When Nb3Sb (niobium antimonide) in P42/mmc (ε_biaxial = -2.4%, strain plane (001)) is calculated with LDA, the electronic DOS in a window of about ±0.4 eV centered on the Fermi energy is 0.558 states/eV per atom.